DFT results

| Crystal | Space group | Theory | Remark | Energy relative to the composition-weighted average of HfZrTi₂O₈ and HfZrGe₂O₈ in their P422 forms [meV/atom] |
|---|---|---|---|---|
| HfZrTiGeO8 | P222 | PBEsol+U | doubtful: the cell and its end members may not have kept one structure | -18.63 |